When Ca on Al's site next to Zr on Al's site in wurtzite AlN (space group P63mc) (charge -1, spin 1/2, about Cs symmetry, nucleus: N with 4 Al at 1.92 to 1.95 Å and 1 Zr at 2.73 Å, 2.73 Å from the atom with the most spin) is calculated with r2SCAN on HSE06 geometries, the quadrupole coupling eQVzz/h of ¹⁴N is 0.58 MHz and the net spin on the atom (in its Voronoi cell) is 0.032 electrons. We ran PBEsol on copper impurity diffusion along the Σ7 [-111](321) STGB of FCC rhodium (remark: the same calculation in r2SCAN missed its lab check) and found that its activation energy including any defect formation (along [-111]) is 2.05 eV and its activation energy including any defect formation (along [1-45]) is 2.05 eV. When C on Si's site with added F near the interface of nitrided SiO2 on the polar faces of 4H-SiC (0.7 Å into 4H-SiC from interface 1, Si face (0001) of 4H-SiC against nitrided SiO2) is calculated with HSE06 (remark: one site in one model), the net spin moment (charge state +3) is 0.00 μB. When one Ca atom on a substrate-free 1T-TiS2 single layer with an isolated S vacancy in the upper atomic plane of S (relaxed adsorption geometry, approach from above, periodic sheet of 47 atoms) is calculated with r2SCAN+rVV10, the work function (on the atom's side) is 4.66 eV. We ran HSE06 on r2SCAN geometries on an In atom (bonded to 6 O; 3.29 Å from the defect) at interstitial H (charge -1; as H on metal; nearest metals In at 1.9 Å, In at 2.0 Å, In at 2.9 Å, In at 3.1 Å and In at 3.3 Å) in amorphous In-Zn oxide (In:Zn = 5:1) (remark: such values missed their lab check, which had only other elements; a learned potential made the glass; usually not the lowest form at this charge; includes a lasting rearrangement of the glass) and found that its quadrupole coupling C_Q of ¹¹⁵In is -137 MHz. We ran ωB97M-V//ωB97X-D3(BJ) on the gas-phase dissociation SeCl(OtBu)⁻ → Se(OtBu)⁻ + Cl (remark: not checked against measurements) and found that its dissociation energy at 0 K is 2.53 eV. When an I atom (bonded to 2 Ni of the surface) of reacted TiI4 (split into I2Ti (on Ni and Si), I (on Si) and I (on Ni)) on bare NiSi(010), in the setting Pnma, whose b is the shortest axis (coverage 0.89 per nm²) is calculated with RPBE ΔSCF on r2SCAN+rVV10 geometries (remark: not checked against measurements; the thin slab distorts; the surface is metastable, as it has a lower form; other products may be lower), the core-level I 3d5/2 binding-energy shift (relative to I bonded to Ti in gaseous titanium tetraiodide, after adding the adsorbate-free surface's work function) is -2.53 eV. We ran ωB97M-V//r2SCAN+rVV10 on acetic acid adsorbed on GaAs(110), with one OH on each top Ga and one H on each top As (molecular adsorption, coverage 0.74 nm⁻²) (remark: not checked against measurements; the surface is metastable, as it has a lower form) and found that its adsorption energy (negative if bound) is -0.90 eV. We ran optB88-vdW//rev-vdW-DF2 on the reaction SiH2I2* → SiH2I* + I* on Si-terminated NiSi2(111) precovered with 15.6 Ni per nm² (1.15 nm² cell) (remark: not checked against measurements; an adsorbed state may be short-lived; it may split as it lands) and found that its reaction energy (each species adsorbed separately) is -0.66 eV. We ran rev-vdW-DF2 on the decomposition of surface-bound CH3CHOH to surface-bound CH3CHO and hydrogen adatom on Pt(111) (remark: not checked against measurements) and found that its reaction energy (each species adsorbed separately) is 0.34 eV. We ran r2SCAN on an O vacancy with 2 La substituting for 2 neighboring Hf near the a-HfO2/a-SiO2 interface (1.2 Å deep in a-HfO2, measured from interface 1) (remark: one site in one model; a nearby site is lower; a lower state of another sort isn't counted; the same calculation in HSE06 missed its lab check) and found that its transition level above valence band of amorphous HfO2 (0/-1) is 2.93 eV. We ran rev-vdW-DF2 on cyclo[C(CH2C)CHCHCHCH] adsorbed on Ir(100) (remark: this method missed its lab check) and found that its formation energy (against CH4(g) and H2(g)) is 4.69 eV. We ran rev-vdW-DF2 on the band of the symmetric Mo-C stretch of CH bonded to two C and three Mo (mixed with the Mo-C stretch of C bonded to three C and Mo; one mode per cell) at the reacting site after the step Pt(MeCp)Me3 → Pt(MeCp)Me2* + Me* on clean (110) surface of molybdenum (1.1 nm² surface cell) (remark: not checked against measurements; other bonds also changed, which the equation doesn't show; the product may have lower forms) and found that its infrared intensity (per cell, field normal to the surface) is 0.2 km/mol. We ran B3LYP-D4/C-PCM with 12 explicit outer waters on aqueous [Au(SO4)(OH)(H2O)2] (square planar, singlet, ligand bound by 1 sulfuryl O; ligand, in any protonation state: sulfate) and found that its mean bond length from Au to the ligand's sulfuryl O is 1.997 Å, its mean bond length from Au to hydroxide is 1.965 Å, its mean bond length from Au to water is 2.034 Å, its number of hydrogen bonds donated to the outer waters is 4 and its number of hydrogen bonds accepted from the outer waters is 5. When the Al_{i} defect in ZrSiO4 (space group I41/amd) is calculated with DD-RSH-CAM (remark: a lower state may be missing; this method missed its lab check), the transition level above valence band (+3/+1) is 5.91 eV, the transition level below conduction band (+3/+1) is 2.09 eV, the transition level above valence band (+1/0) is 6.42 eV and the transition level below conduction band (+1/0) is 1.58 eV. We ran ωB97X-D3(BJ) on the transition state of the gas-phase ligand exchange NiH(tmeda)Cl + SiH4 → NiH2(tmeda) + SiH3Cl (singlet path; tmeda: tetramethylethylenediamine) and found that its Ni-Cl distance (breaking bond) is 2.65 Å, its Ni-Cl Mayer bond order (breaking bond) is 0.14, its Si-H distance (breaking bond) is 1.80 Å, its Si-H Mayer bond order (breaking bond) is 0.33, its Ni-H distance (forming bond) is 1.50 Å and its Ni-H Mayer bond order (forming bond) is 0.60.